Computed values

When Hf5MoRu4(1 1 0) in P4/mmm (slab thickness = 9.1 Å) is calculated with HISS, the average DOS within approximately ±0.2 eV of the Fermi level is 0.517 states/eV per atom.
When Sn3Ge3Si2C4 in P1 is calculated with MACE-MPA-0 (machine-learned potential) (remark: doubtful: it relaxed to a cell whose proportions differ from the given one's by over 8%), the polycrystalline transverse sound velocity is 2.022 km/s and the Debye temperature derived from elastic moduli is 262.2 K.
We ran DFT (PBEsol) on a Ga_Si center in K2SiAs2 in Ibam (site fraction 1/10) and found that its ΔE_sub is 0.34 eV.
We ran HSE06 hybrid DFT on KLiZnTe2(1 0 0) in C2/m (slab thickness = 12.0 Å) and found that its calculated smallest direct gap is 2.375 eV.
When Pt3Pd2Ga(0 1 0) in C2/m (slab thickness = 4.2 Å) is calculated with r2SCAN meta-GGA, the workfunction is 5.01 eV.
When a Na_Rb center in RbCN5O2 in P1 (site fraction 1/4) is calculated with DFT (PBEsol) (remark: doubtful: it relaxed to a cell whose proportions differ from the given one's by over 8%), the ΔE_sub is 0.66 eV.
We ran r2SCAN meta-GGA on Y8Ge3PS4 in R-3m and found that its cell parameter a is 8.082 angstrom and its lattice parameter c is 19.74 angstrom.
We ran DFT (PBEsol) on FePdNi3 in P-1 and found that its magnetization M is 1.00 Bohr magnetons per atom.
When BaCdO2(0 0 1) in Pnma (slab thickness = 11.9 Å) is calculated with HSE06 hybrid DFT, the calculated smallest direct gap is 2.743 eV.
When inverse trirutile Cr2TeO6(0 0 1) (slab thickness = 4.6 Å) is calculated with HSE06 hybrid DFT, the EA is 3.17 eV.
When SrSeO3 (strontium selenite) in Pnma is calculated with HSE06 hybrid DFT, the cell parameter a is 12.62 angstrom, the cell length b is 5.512 angstrom, the lattice parameter c is 4.460 angstrom, the mass density is 4.592 g/cm³, the nearest-neighbor distance averaged over all atoms is 1.881 angstrom and the minimum nearest-neighbour distance is 1.685 angstrom.
We ran DFT (PBEsol) on RuCuAl3(1 1 0) in I4mm (slab thickness = 4.4 Å) (remark: doubtful) and found that its average DOS within approximately ±0.2 eV of the Fermi level is 0.503 states/eV per atom.
When a Ga_Si center in YbOs2Si2 in I4/mmm (site fraction 1/10) is calculated with r2SCAN+rVV10 (remark: doubtful: it includes the strain energy of another functional's geometry), the ΔE_sub is 1.23 eV.
We ran PET-OMAD-S (machine-learned potential) on the (010) surface of Mg3S2Se in Immm (10.6 Å film) and found that its surface energy per unit area is 0.41 J/m².
When a Se_O center (6-fold site) in Cs2CaCd2O4 in C2/m (site fraction 1/12) is calculated with HSE06 hybrid DFT, the calculated largest eigenvalue gap in the neighborhood of the Fermi level is 2.441 eV and the calculated occupied-unoccupied gap is 2.441 eV.
When CoPdNi4(11-20) in P3m1 (slab thickness = 7.6 Å) is calculated with AM05 (remark: doubtful: it includes the strain energy of another functional's geometry), the surface energy per unit area is 2.66 J/m².
When KZrF5 in Immm is calculated with SevenNet-l3i5+D3(BJ) (machine-learned potential), the E_f is -3.53 eV per atom.
We ran PBE0 on Si substituting for O (6-fold site) in Ba3SrNb2O9 in P-3m1 (1 in 18) (remark: doubtful) and found that its calculated largest eigenvalue gap in the neighborhood of the Fermi level is 1.112 eV, its total spin magnetic moment of the cell is 0.500 Bohr magnetons and its maximum site-projected spin moment is 0.121 Bohr magnetons.
We ran DFT (PBEsol) on Cd2MnNbO6 in C2 (remark: not the ground state; doubtful) and found that its harmonic mean of the directional hole effective masses is 1.602 mₑ.
When a Hf_V center in VSe (vanadium monoselenide) in Cmcm (site fraction 1/16) is calculated with HSE06 hybrid DFT, the calculated largest eigenvalue gap in the neighborhood of the Fermi level is 1.177 eV, the calculated occupied-unoccupied gap is 0.654 eV, the total spin magnetic moment of the cell is 1 Bohr magnetons and the maximum site-projected spin moment is 2.599 Bohr magnetons.
When an Ag_Y center in AlB2-type yttrium diboride (site fraction 1/8) is calculated with DFT (PBEsol), the average DOS within approximately ±0.4 eV of the Fermi level is 0.297 states/eV per atom.
We ran HSE06 hybrid DFT on MgCdZnSe3 in Cm and found that its calculated largest eigenvalue gap in the neighborhood of the Fermi level is 2.367 eV and its calculated occupied-unoccupied gap is 2.367 eV.
When a V_Sb⁰ center (site 1 of 2) in Al6PAs3Sb2 in P3m1 (48-atom host supercell) is calculated with r2SCAN+D4, the maximum site-projected spin moment is 0.125 Bohr magnetons.
We ran DFT (PBEsol) on a film, in (110) orientation, of ScPd (~9 Å thick, outermost Sc replaced by Zr) and found that its workfunction is 3.07 eV.